According to rev-vdW-DF2, the band of the torsion of OH bonded to Si (one mode per cell) at the reacting site after the step O-MoCl4* + SiH4 → O-MoHCl3* + SiH3Cl (earlier: MoCl5 binds at O-H and loses Cl as HCl) on OH-terminated α-cristobalite SiO₂(101) with 4.9 single Si-OH groups per nm² (1.6 nm² cell) (remark: such values missed their lab check in r2SCAN+rVV10; the product may have lower forms) has a harm. freq. of 414 cm-1. At the PBEsol at r2SCAN's lattice level, N on O's site next to Sr on Hf's site in HfZrO4 (Pc) (polar orthorhombic phase, Hf and Zr in alternate (001) planes, charge +2, at a 3-fold site of O, C1 symmetry, local vibrational mode: the highest of 2) (remark: its lab check passed, but had no case like this) shows a harm. freq. of 1125 cm-1. According to PBEsol, the band of the rock of CH3 bonded to Al (the higher in wavenumber of 2 such; 2 modes per cell) at the reacting site after the step O-SiMe3* + AlMe3 → O-AlMe2* + SiMe4 (earlier: SiMe3(NMe2) binds at O-H and loses NMe2 as HNMe2) on hydroxylated α-Al₂O₃(0001) slab bearing 15.3 bridging OH per square nanometer of surface (1.4 nm² cell) (remark: such values missed their lab check in r2SCAN+rVV10; the product may have lower forms) has an intensity-weighted centroid of the harmonic frequencies of 714 cm-1. According to r2SCAN+rVV10, the band of the bend of NH bonded to two Si (2 modes per cell) at the reacting site before the step Ru(dmbd)(CO)3 → Ru(dmbd)(CO)2* + CO (dmbd = 2,3-dimethylbutadiene) on β-Si₃N₄(0001) surface terminated with 6.0 NH₂ and 6.0 NH per nm² (1.5 nm² cell) (remark: such values missed their lab check in r2SCAN+rVV10) has an intensity-weighted centroid of the harmonic frequencies of 1215 cm-1 and a harmonic frequency of the deuterated isotopologue (D replacing H) of 1031 cm-1. At the r2SCAN level, a Si self-interstitial in β-SiC (3C polytype, charge 0, C2v symmetry, local vibrational mode: the 4th highest of 4, mostly of atoms other than the defect's Si, in a phonon gap) (remark: its lab check passed, but had no case like this) shows a harm. freq. of 679 cm-1. According to PBEsol, the band of the wag of NH2 bonded to Al (mixed with the rock of NH2 bonded to Al; the higher in wavenumber of 2 such; 3 modes per cell) at the reacting site after the step N-H* + MoO2Cl2 → N-MoO2Cl* + HCl on AlN(10-10), with one NH2 on each top Al and one H on each top N (0.9 nm² cell) (remark: the product may have lower forms) has an intensity-weighted centroid of the harmonic frequencies of 679 cm-1. According to RPBE at r2SCAN's lattice, a complex of an O self-interstitial and a substitutional Hf impurity at the Y site in C-type Y₂O₃ (charge -2, C1 symmetry, local vibrational mode: the 3rd highest of 3, mostly of atoms other than the defect's O) (remark: its lab check passed, but had no case like this; may lie within the host's longitudinal optical band) has a harm. freq. of 620 cm-1. At the r2SCAN+rVV10 level, the band of the antisymmetric C-H stretch of CH3 bonded to three Ru (2 modes per cell) at the reacting site after the step InMe3 → InMe2* + Me* on bare Ru(0001) (1.0 nm² cell) (remark: such values missed their lab check in r2SCAN+rVV10; the product may have lower forms) shows an intensity-weighted centroid of the harmonic frequencies of 2844 cm-1, an anharmonic wavenumber ν̃_anh (Morse approximation) of 2698 cm-1 and a harmonic frequency of the deuterated isotopologue (D replacing H) of 2098 cm-1. According to r2SCAN+rVV10, the band of the Hf-O stretch of OH bonded to Hf and In (mixed with the In-O stretch of OH bonded to Hf and In; one mode per cell) at the reacting site after the step O-HfCl3* + H2O → O-HfCl2(OH)* + HCl (earlier: HfCl4 binds at O-H and loses Cl as HCl) on amorphous InGaZnO4 with 6.9 OH per nm² (1.2 nm² cell) (remark: such values missed their lab check in r2SCAN+rVV10; one small patch, and a learned potential made the glass; other bonds also changed, which the equation doesn't show; the product may have lower forms; less sure, as it couples to atoms that were held) has a harm. freq. of 358 cm-1 and a harmonic frequency of the deuterated isotopologue (D replacing H) of 362 cm-1. At the PBEsol level, the band of the O-H stretch of OH bonded to three La (the lower in wavenumber of 2 such; one mode per cell) at the reacting site before the step O-H* + MoO2Cl2 → O-MoO2Cl* + HCl on hydroxylated hexagonal La₂O₃(0001) at a coverage of 10.0 OH per nm² (1.2 nm² cell) (remark: such values missed their lab check in r2SCAN+rVV10; one of several forms of this termination) shows a harm. freq. of 3658 cm-1. At the HSE06 at r2SCAN's lattice level, B on Si's site next to interstitial O in zinc-blende SiGe (F-43m) (an ordered alloy, charge -1, C1 but nearly Cs symmetry, local vibrational mode: the highest of 6, mainly a stretch of Si-O) (remark: the structure may be metastable in r2SCAN) shows an ω_harm (64-site cell, 1 k-point) of 1052 cm-1. At the r2SCAN+rVV10 level, a loss peak (mostly the symmetric Si-H stretch of SiH2 bonded to two Ge) in the infrared difference spectrum (after less before, reacting groups only, field normal to the surface, 20 cm-1 line width) of the step SiH2* → SiH* + H* (bridging neighbouring atoms of two dimers in one row (Ge and Ge)) on otherwise clean Si(001)-2×1, with its top layer of Ge (2.4 nm² cell) (remark: the product may have lower forms) shows a harm. freq. of 2154 cm-1. At the rev-vdW-DF2 level, the band of the bend of CH bonded to two C and Ru (mixed with the C-C stretch of CH bonded to two C and Ru; the highest in wavenumber of 6 such; 2 modes per cell) at the reacting site after the step RuCp2 → Ru(C5H5)* + C5H5* on bare Ta(110) (1.2 nm² cell) (remark: such values missed their lab check in r2SCAN+rVV10; the product may have lower forms) shows an intensity-weighted centroid of the harmonic frequencies of 1407 cm-1. At the r2SCAN level, a complex of substitutional S and substitutional C in diamond-cubic Ge (at the measured lattice, charge +1, C3v symmetry, local vibrational mode: the highest of 2, 2-fold degenerate) shows a harm. freq. of 621 cm-1, an ω_harm (64-site cell, 1 k-point) of 634 cm-1 and a harmonic frequency with ¹³C substituted for ¹²C at the defect C atom of 598 cm-1. According to rev-vdW-DF2, the band of the bend of OH bonded to two Zr (mixed with the antisymmetric Zr-O stretch of OH bonded to two Zr; the 4th highest in wavenumber of 4 such; one mode per cell) at the reacting site after the step O-H* + HfCl4 → O-HfCl3* + HCl on hydroxyl-covered monoclinic ZrO₂(001) with 7.5 bridged OH groups per nm² (1.1 nm² cell) (remark: such values missed their lab check in r2SCAN+rVV10; the product may have lower forms; less sure, as it couples to atoms that were held) has a harm. freq. of 409 cm-1. According to PBEsol at r2SCAN's lattice, P on Si's site next to interstitial H in ZrSiO4 (I41/amd) (charge -2, C1 symmetry, local vibrational mode: the highest of 2, mainly a stretch of P-H) (remark: the structure may be metastable in r2SCAN) has a harm. freq. of 2400 cm-1. At the r2SCAN+rVV10 level, a loss peak (mostly the umbrella of CH3 bonded to O) in the infrared difference spectrum (after less before, reacting groups only, field normal to the surface, 20 cm-1 line width) of the step OMe* + H* → MeOH (earlier: MeOH dissociates at a bond to H) on bare Ir(111) (1.0 nm² cell) (remark: such values missed their lab check in r2SCAN+rVV10; the product may have lower forms) shows a harm. freq. of 1411 cm-1. At the rev-vdW-DF2 level, the band of the antisymmetric deformation of CH3 bonded to N (4 modes per cell) at the reacting site after the step SiMe3(NMe2) → SiMe3* + NMe2* on bare β-Ga2O3(010) (1.4 nm² cell) (remark: such values missed their lab check in r2SCAN+rVV10; the product may have lower forms) shows an intensity-weighted centroid of the harmonic frequencies of 1453 cm-1. According to RPBE at r2SCAN's lattice, a complex of an O monovacancy and a substitutional Al impurity at the Si site in zircon-type HfSiO₄ (charge +1, Cs symmetry, local vibrational mode: the highest of 2, in a phonon gap) (remark: its lab check passed, but had no case like this) has a harm. freq. of 838 cm-1. According to rev-vdW-DF2, the band of the symmetric N-C stretch of CH3 bonded to N (one mode per cell) at the reacting site before the step SiMe3* → SiMe2* + Me* (earlier: SiMe3(NMe2) dissociates at its bond to NMe2) on Al(111) with no preadsorbed species (1.1 nm² cell) (remark: such values missed their lab check in r2SCAN+rVV10) has a harm. freq. of 880 cm-1. According to rev-vdW-DF2, the band of the antisymmetric Hf-O stretch of O bonded to three Hf (the 3rd highest in wavenumber of 3 such; one mode per cell) at the reacting site before the step O-H* + (O)2HfCl2* → (O)3HfCl* + HCl (earlier: HfCl4 binds at O-H and loses Cl as HCl, then the grafted group loses Cl as HCl to another O-H; one surface proton had also moved) on hydroxyl-covered monoclinic HfO₂(001) with 7.6 bridged OH groups per nm² (1.1 nm² cell) (remark: such values missed their lab check in r2SCAN+rVV10; less sure, as it couples to atoms that were held) has a harm. freq. of 583 cm-1. According to r2SCAN+rVV10, a gain peak (mostly the S-H stretch of hydrogen-bonded SH2 bonded to Zn) in the infrared difference spectrum (after less before, reacting groups only, field normal to the surface, 20 cm-1 line width) of the step S-H* + HfCl4 → S-HfCl3* + HCl on zinc-blende ZnS(110), with one H2S for each top Zn, a third of them split into SH and H (1.2 nm² cell) (remark: the product may have lower forms) has a harm. freq. of 2205 cm-1. At the PBEsol level, the band of the antisymmetric Mo-O stretch of O bonded to Mo (one mode per cell) at the reacting site after the step N-H* + MoO2Cl2 → N-MoO2Cl* + HCl on TiN(111) capped by a complete NH layer at the positions of the next N layer (0.9 nm² cell) (remark: such values missed their lab check in r2SCAN+rVV10; an idealized termination; the product may have lower forms) shows a harm. freq. of 918 cm-1.